First-principles data

Formula, Functional, Work of separation [J m-2], Smallest cross-interface atomic separation [Å], Dipole-induced potential shift at the interface [eV]
tetragonal BaAu2O4(100) grown on orthorhombic AgCu2PS4(110), r2SCAN+rVV10, 1.18, 1.94, 0.480
Fm-3m SrO(100) on Pca21 ZrO2(100), r2SCAN+rVV10, 1.31, 2.18, -3.01